First-principles data

## HoMnO3 (Pnma)
r2SCAN+U results
remark: 4f moments left out
maximum local magnetic moment: 3.34 μ_B
μ_0M_s: 0.83 T
energy of the lowest non-ferromagnetic order relative to the ferromagnetic state: 4 meV per magnetic atom

## orthorhombic K3S4W (Pnma)
HSE06 results
computed band gap: 0.96 eV